WFe₂Rh₅ in I4/mmm by r²SCAN => shear modulus 129 GPa, E 332 GPa, Poisson's ratio σ 0.28, ρ 12.3 g/cm3, inverse volume compressibility 255 GPa, universal elastic anisotropy (AU) 0.49
HfTi₄Zn in P4/mmm by r²SCAN => imaginary part of the dielectric constant due to interband transitions at 3 eV 15, imaginary part of the dielectric constant due to interband transitions at 5 eV 6.6